Calculated properties

When a MnPt3(0001) slab (#194) (6.7 Å thin film) is calculated with GAM, the DOS near E_F (about ±0.2 eV) is 0.935 states/eV per atom and the largest atomic spin magnetic moment is 4.223 μB.

When a Ni5Cu4(001) slab (#139) (5.2 Å thin film) is calculated with PBEsol, the DOS near E_F (about ±0.2 eV) is 1.346 states/eV per atom, the spin polarization near E_F is -67.94 % and the largest atomic spin magnetic moment is 0.726 μB.

When an ultrathin sheet of WVS4 (#51) (2-layer slab) is calculated with optB88-vdW, the DOS near E_F (about ±0.2 eV) is 0.493 states/eV per atom.

When a SrRh2B2(010) slab (#70) (4.7 Å thin film) is calculated with r2SCAN (remark: doubtful), the DOS near E_F (about ±0.2 eV) is 0.511 states/eV per atom.

We ran r2SCAN+SOC on the (10-11) surface of AlB2-type TaB2 (P6/mmm) (12.4 Å film) and found that its DOS near E_F (about ±0.2 eV) is 0.219 states/eV per atom.

When an ultrathin sheet of ordered NiTe0.5Se1.5 (#166) (2-layer slab) is calculated with HSE06+D3(BJ), the DOS near E_F (about ±0.2 eV) is 0.344 states/eV per atom.

We ran HSE06 on a (110)-oriented film of BaZn (slab thickness of about 11 Å) and found that its DOS near E_F (about ±0.2 eV) is 0.620 states/eV per atom.

We ran PBEsol on an YScGe2(010) slab (#26) (5.6 Å thin film) and found that its DOS near E_F (about ±0.2 eV) is 0.965 states/eV per atom.

When the (001) surface of MgY2 (Cmcm) (10.8 Å film) is calculated with r2SCAN+D3(BJ)-ATM, the DOS near E_F (about ±0.2 eV) is 1.373 states/eV per atom.

We ran HSE06 on a Sc2Pd3Al(10-10) slab (#164) (11.7 Å thin film) and found that its DOS near E_F (about ±0.2 eV) is 0.476 states/eV per atom.

When a MgPd5Al4(110) slab (#123) (8.6 Å thin film) is calculated with rev-vdW-DF2, the DOS near E_F (about ±0.2 eV) is 0.402 states/eV per atom.

We ran PBEsol on the (100) surface of V2MoO6 (P42/mnm) (7.0 Å film) and found that its DOS near E_F (about ±0.2 eV) is 0.476 states/eV per atom, its spin polarization near E_F is 33.90 % and its largest atomic spin magnetic moment is 1.007 μB.

When SrY4In5 (#123) is calculated with PBEsol, the DOS near E_F (about ±0.2 eV) is 0.577 states/eV per atom.

We ran PBEsol on a MgZrNi2(010) slab (#38) (5.0 Å thin film) and found that its DOS near E_F (about ±0.2 eV) is 0.889 states/eV per atom.

We ran r2SCAN on a FeCoPt(11-20) slab (#187) (6.1 Å thin film) and found that its DOS near E_F (about ±0.2 eV) is 0.726 states/eV per atom, its spin polarization near E_F is -64.17 % and its largest atomic spin magnetic moment is 3.163 μB.

When the (100) surface of NbPd2 (I4/mmm) (10.0 Å film) is calculated with HSE06, the DOS near E_F (about ±0.2 eV) is 0.677 states/eV per atom.

When a Zr3Pt2AuAl3(10-10) slab (#189) (17.7 Å thin film) is calculated with HSE06, the DOS near E_F (about ±0.2 eV) is 0.358 states/eV per atom.

When an YPt2In(010) slab (#11) (8.7 Å thin film) is calculated with r2SCAN+SOC, the DOS near E_F (about ±0.2 eV) is 0.448 states/eV per atom.

We ran HSE12 on a Sb3Te2(10-11) slab (#166) (10.9 Å thin film) and found that its DOS near E_F (about ±0.2 eV) is 0.175 states/eV per atom.

When Ga3AlN2P2 (R3m) is calculated with LDA, the DOS near E_F (about ±0.2 eV) is 0.079 states/eV per atom.

We ran r2SCAN+SOC on a sheet of WOF3 (Cmcm) (2 layers) and found that its DOS near E_F (about ±0.2 eV) is 0.604 states/eV per atom.

When an Au3Sb2(10-11) slab (#164) (9.5 Å thin film) is calculated with HSE06, the DOS near E_F (about ±0.2 eV) is 0.363 states/eV per atom.

When a (100)-oriented film of Zr2Ni2Sb (approximately 10 Å thick, indexed in the ordered unit cell, with Au on the outermost Ni sites) is calculated with HSE06, the DOS near E_F (about ±0.2 eV) is 0.427 states/eV per atom.

We ran SG4 on a Hf5TaRu6(001) slab (#71) (6.8 Å thin film) and found that its DOS near E_F (about ±0.2 eV) is 0.663 states/eV per atom.